## dicobalt hexacarbonyl tert-butylacetylene adsorbed on amorphous Al2O3 with 7.2 F per nm², non-dissociative adsorption, θ = 0.45 nm⁻²
r²SCAN+rVV10 results
remark: one small patch, and a learned potential made the glass; the surface is metastable, as it has a lower form
shortest bond length between an O atom of the adsorbate and an Al atom of the surface: 2.01 Å
largest change in Co-C bond length on adsorption: 0.053 Å
largest change in C-O bond length on adsorption: 0.034 Å
largest adsorption-induced change in Co-Co bond length: 0.017 Å